Computed values

compound	space group	system	theory	distance from the Pd atom to its nearest neighbour, O (charge -5) [Å]	displacement of the Pd atom from the lattice site (charge -5) [Å]
B-Ta2O5	C2/c	Pd dopant on a Ta site	DD-RSH-CAM	2.05	1.14